| Crystal | System | Method | Remark | Orders of magnitude by which uptake on Cu(111) is faster than on SiOCH at 150 °C | Orders of magnitude by which uptake on Cu(111) is faster than on SiOCH at 250 °C | Orders of magnitude by which uptake on Cu(111) is faster than on SiOCH at 350 °C |
|---|---|---|---|---|---|---|
| bare Cu(111) versus methylated amorphous SiO2 (a model of SiOCH), with 2.8 Si-CH3 and 1.4 OH per nm² | initial uptake of bis(cyclopentadienyl)ruthenium after the inhibitor acetic acid (100 Pa; a layer with a one-molecule gap in each cell wherever it stays, which leaves SiOCH with none), precursor at 10 Pa | transition-state theory on optB88-vdW//r²SCAN+rVV10 (no better than guessing on published processes) | r2SCAN+rVV10 missed its lab check on sticking probabilities; first steps on ideal surfaces, not a film's selectivity; one patch of a glass that a learned potential made; the slab may have a lower form; this approach missed its lab check on selectivity; uptake on Cu(111) is rough; uptake on SiOCH may be too low | -8.1 | -7.4 | -6.6 |